DFT results

r2SCAN on r2SCAN+rVV10 geometries gives one N2 molecule in glassy SiO2 of low density (remark: not checked against measurements; the glass is a bond-switching model) a ΔE_sol (free gas → lowest-energy site, negative if exothermic, median over 5 cells) of -0.08 eV.
PBE0-D3(BJ) on r2SCAN+rVV10 geometries gives one He atom in CH2-bridged OSG (SiCOH) with CH2 at 25% of the bridging sites (modeled as Si32C16O48H32) (remark: not checked against measurements; the glass is a bond-switching model) a ΔE_sol (free gas → lowest-energy site, negative if exothermic, median over 5 cells) of -0.04 eV.
r2SCAN on r2SCAN+rVV10 geometries gives one H2O molecule in PSG with a cation fraction P/(P + Si) of 1/9 (model Si32P4O74) (remark: not checked against measurements; the glass is a bond-switching model) a ΔE_sol (free gas → lowest-energy site, negative if exothermic, median over 5 cells) of -0.40 eV.
r2SCAN+rVV10 gives one Ar atom in hydrogenated amorphous carbon (a-C:H, 36 at.% H, C96H54 cell) (remark: not checked against measurements; the glass is a bond-switching model) a ΔE_sol (free gas → lowest-energy site, negative if exothermic, median over 5 cells) of -0.28 eV and an E_sol + ΔZPE (lowest-energy site, free-gas reference, negative if bound, median of 5 cells) of -0.27 eV.
rev-vdW-DF2 on r2SCAN+rVV10 geometries gives one Ar atom in vitreous Ta2O5 (remark: not checked against measurements; a learned potential made the glass) a ΔE_sol (free gas → lowest-energy site, negative if exothermic, median over 5 cells) of 0.29 eV.
r2SCAN+rVV10 predicts that one He atom in organosilicate glass (SiCOH) with CH3/Si = 2/3 (Si27C18O45H54 model) (remark: not checked against measurements; the glass is a bond-switching model) has a ΔE_sol (free gas → lowest-energy site, negative if exothermic, median over 5 cells) of -0.04 eV and an E_sol + ΔZPE (lowest-energy site, free-gas reference, negative if bound, median of 5 cells) of -0.02 eV.
r2SCAN on r2SCAN+rVV10 geometries predicts that one CO2 molecule in B- and P-doped silica glass with B:P:Si = 3:2:14 (simulated as Si28B6P4O75) (remark: not checked against measurements; the glass is a bond-switching model) has a ΔE_sol (free gas → lowest-energy site, negative if exothermic, median over 5 cells) of -0.15 eV.
PBE0-D3(BJ) on r2SCAN+rVV10 geometries predicts that one Xe atom in fluorosilicate glass (SiOF) with 7% F (modelled as Si36F8O68) (remark: not checked against measurements; the glass is a bond-switching model) has a ΔE_sol (free gas → lowest-energy site, negative if exothermic, median over 5 cells) of -0.29 eV.